First-principles data

CoCl2 adsorbed on Co/Si-terminated CoSi(100) precovered with 15.4 H per nm², 1.17 nm² cell / rev-vdW-DF2 / minimum bond length from adsorbed-species cobalt to surface silicon 2.19 Å / shortest bond from adsorbate Co to surface Co 2.51 Å / minimum bond length from adsorbed-species chlorine to surface cobalt 2.26 Å / longest Co-Cl bond length in the adsorbate 2.22 Å